Ni4GeO6 (space group Pmma)
functional: r2SCAN+U
net magnetic moment μ: 0.00 μB/atom

Ca4SnSe5 (space group I4/m)
functional: r2SCAN+rVV10
incompressibility: 54 GPa

LiCa3ErO5 (space group C2)
functional: DFT (r2SCAN)
remark: 4f moments left out
net magnetic moment μ: 0.00 μB/atom

CaMnGaO4 (space group Pmc2_1)
functional: r2SCAN+U
maximum local moment m_max: 3.40 Bohr magnetons
volume magnetization μ_0M: 0.00 T
min(E_non-FM) − E_FM: -38 meV per magnetic atom

CaIr2B2 (space group Fddd), (1 0 1) slab
functional: r2SCAN+rVV10
specific surface energy: 2.05 J/m²

ordered Zn2Ga0.5Al0.5AsSe2 (space group P2)
functional: DFT (r2SCAN)
formation enthalpy: -0.71 eV/atom

Cu3As (space group P6_3/mmc)
functional: DFT (r2SCAN)
net magnetic moment μ: 0.00 μB/atom

MgGa3Te4 (space group P-3m1)
functional: DFT (r2SCAN)
incompressibility: 34 GPa

KNb3Mo2O14 (space group R-3m)
functional: hybrid DFT (HSE06)
volume per atom: 17.3 Å³ per atom

1:2 ordered perovskite Ba3NiNb2O9
functional: DFT (r2SCAN)
incompressibility: 150 GPa

Ca7BeMn8Te8O48 (space group P3)
functional: r2SCAN+U
mass density: 4.69 g/cc
formation energy ΔE_cp relative to the most competing phases: 25 meV per atom

LiLa2VO6 (space group R-3)
functional: hybrid DFT (HSE06)
net magnetic moment μ: 0.00 μB/atom